First-principles data

Q: What does PBEsol give for Ru at the Σ13 (431)[-111] symmetric tilt grain boundary in bcc Mo (one segregated atom for every 1.01 nm² of boundary) (remark: only its sign in r2SCAN was checked against measurements)?
A: The ΔW_sep per solute atom (Rice-Wang), solute at the most stable site of either fracture surface, negative for embrittlement is 0.06 eV.

Q: What does r2SCAN give for Cl at the Σ17(410)[001] STGB in fcc Cu (one segregated atom for every 0.79 nm² of boundary) (remark: only its sign was checked against measurements)?
A: The ΔW_sep per solute atom (Rice-Wang), solute at the most stable site of either fracture surface, negative for embrittlement is -2.92 eV and the change in work of separation per area, solute in the most favourable surface site on either side of the fracture is -0.59 J m-2.

Q: What does RPBE give for fcc Rh Σ9 (114)[1-10] symmetrical tilt grain boundary with C impurity (one segregated atom for every 1.23 nm² of boundary) (remark: only its sign in r2SCAN was checked against measurements; the fracture surfaces are metastable)?
A: The ΔW_sep per solute atom (Rice-Wang), solute at the most stable site of either fracture surface, negative for embrittlement is -0.75 eV.

Q: What does RPBE give for substitutional S on Si sites at the (103)[010] symmetric tilt grain boundary of C11b-MoSi2 (one segregated atom for every 0.99 nm² of boundary) (remark: not checked against measurements)?
A: The free-surface minus interface segregation energy per solute atom (Rice-Wang, negative = embrittling), with the solute at its as-cleaved surface site is -1.73 eV.

Task: estimate the RPBE result for N in hcp Ru at the symmetric tilt grain boundary with boundary plane (11-23) and rotation axis [1-100] (one segregated atom for every 0.83 nm² of boundary) (remark: only its sign in r2SCAN was checked against measurements).
Answer: ΔW_sep per solute atom (Rice-Wang), solute at the most stable site of either fracture surface, negative for embrittlement -1.44 eV

Task: estimate the r2SCAN result for CuAl2 (θ phase) (211) twin boundary with Cl on Al sites (one segregated atom for every 0.74 nm² of boundary) (remark: not checked against measurements).
Answer: ΔW_sep per solute atom (Rice-Wang), solute at the most stable site of either fracture surface, negative for embrittlement -2.58 eV, change in work of separation per area, solute in the most favourable surface site on either side of the fracture -0.56 J m-2 and free-surface segregation energy ΔE_seg^FS in CuAl2, relative to the solute on a substitutional bulk site, for the most stable site on either fracture surface (negative = segregation favored) -3.27 eV

Task: estimate the RPBE result for substitutional Mo on the Rh site at the Σ3 (112)[1-10] symmetric tilt grain boundary of CsCl-type RhAl (one segregated atom for every 0.87 nm² of boundary) (remark: not checked against measurements).
Answer: ΔW_sep per solute atom (Rice-Wang), solute at the most stable site of either fracture surface, negative for embrittlement 0.85 eV

Task: estimate the PBEsol result for interstitial hydrogen at the coincidence interface joining Si-terminated CoSi2(111) and Ta-terminated WC-type TaN(0001) (0.86 nm² of interface per solute atom, surface cell ratio 7:12, relative rotation 10.9°, residual TaN strain -2.2% / -2.2%) (remark: the same calculation in r2SCAN missed its lab check; an idealized interface, with no sites tried inside the TaN; the conductor would break within itself first).
Answer: Δ(2γ_int) per solute atom in the Rice-Wang model, solute on the TaN fracture surface (negative = embrittling) -0.95 eV

Q: What does r2SCAN give for Si substituting for Ru at the RuAl(110)/N-terminated TiN(111) coincidence interface (1.64 nm² of interface per solute atom, surface cell ratio 13:21, relative rotation 11.3°, residual TiN strain 1.7% / -1.2%) (remark: this method missed its lab check; an idealized interface, with no sites tried inside the TiN; the host has moments that may be an artifact; may not be fully relaxed)?
A: The Δ(2γ_int) per solute atom in the Rice-Wang model, solute on the RuAl fracture surface (negative = embrittling) is -0.15 eV and the solute-induced change in the work of separation per unit area, with the solute left on the RuAl fracture surface is -0.01 J m-2.

Task: estimate the RPBE result for Cl at the fcc Ir Σ5 (310)[001] symmetric tilt GB (one segregated atom for every 0.94 nm² of boundary) (remark: only its sign in r2SCAN was checked against measurements).
Answer: ΔW_sep per solute atom (Rice-Wang), solute at the most stable site of either fracture surface, negative for embrittlement -4.70 eV

Task: estimate the r2SCAN result for Al occupying an interfacial Si site in the coincidence-matched Si-terminated CoSi2(111)/Ti(0001) heterostructure (1 solute per 0.86 nm², 7:12 surface unit cell match, twist angle 10.9°, Ti strain -2.2% and -2.2%) (remark: this method missed its lab check; an idealized interface, with no sites tried inside the Ti; the partner has distorted; the fracture surfaces are metastable; the host has moments that may be an artifact; the interface was relaxed in a higher electronic state; the conductor would break within itself first).
Answer: Δ(2γ_int) per solute atom in the Rice-Wang model, solute on the CoSi2 fracture surface (negative = embrittling) 0.31 eV and solute-induced change in the work of separation per unit area, with the solute left on the CoSi2 fracture surface 0.06 J m-2

Q: What does RPBE give for Mn on the Ni site at the (011) twin boundary in MnP-type NiSi (one segregated atom for every 0.66 nm² of boundary) (remark: not checked against measurements)?
A: The ΔW_sep per solute atom (Rice-Wang), solute at the most stable site of either fracture surface, negative for embrittlement is 0.33 eV.

Q: What does r2SCAN give for H at the coincidence interface between Ru(0001) and bcc Ta(110) (1 solute per 0.76 nm², 6:5 surface unit cell match, twist angle 19.5°, Ta strain 0.2% and -1.8%) (remark: this method missed its lab check; an idealized interface, with no sites tried inside the Ta; the conductor would break within itself first)?
A: The Rice-Wang strengthening energy per solute atom (positive = strengthening, negative = embrittling), solute remaining on the Ru surface is -0.32 eV and the change in work of separation per unit area (solute on the Ru fracture surface) is -0.07 J m-2.

Q: What does PBEsol give for interstitial N at the Σ5 (310)[001] symmetric tilt grain boundary in CsCl-type NiAl (one solute atom per 0.78 nm²) (remark: not checked against measurements)?
A: The free-surface minus interface segregation energy per solute atom (Rice-Wang, negative = embrittling), with the solute at its as-cleaved surface site is -0.37 eV.

Q: What does r2SCAN give for interstitial nitrogen at the coincidence interface joining Si-terminated NiSi2(111) and Ta-terminated WC-type TaN(0001) (0.88 nm² of interface per solute atom, surface cell ratio 7:12, relative rotation 10.9°, residual TaN strain -1% / -1%) (remark: this method missed its lab check; an idealized interface, with no sites tried inside the TaN; the host has moments that may be an artifact; the conductor would break within itself first)?
A: The Δ(2γ_int) per solute atom in the Rice-Wang model, solute on the NiSi2 fracture surface (negative = embrittling) is 1.61 eV and the solute-induced change in the work of separation per unit area, with the solute left on the NiSi2 fracture surface is 0.29 J m-2.

Q: What does RPBE give for fcc Al Σ9 (221)[1-10] symmetrical tilt grain boundary with Cd impurity (one segregated atom for every 0.96 nm² of boundary) (remark: only its sign in r2SCAN was checked against measurements)?
A: The ΔW_sep per solute atom (Rice-Wang), solute at the most stable site of either fracture surface, negative for embrittlement is -0.62 eV.